{"compound": "isolated Pd(ads) at step B (triangular microfacet) of Ag(111)", "method": "DFT-PBEsol", "remark": "the same calculation in r2SCAN+rVV10 missed its lab check on metal adatoms", "adsorption energy at the base of the step, with respect to an isolated atom (negative means binding) [eV]": -3.810}
{"compound": "a single Au adatom at a close-packed step of Au(100)", "method": "DFT-PBEsol", "remark": "the same calculation in r2SCAN+rVV10 missed its lab check on metal adatoms", "adsorption energy at the base of the step, with respect to an isolated atom (negative means binding) [eV]": -3.524}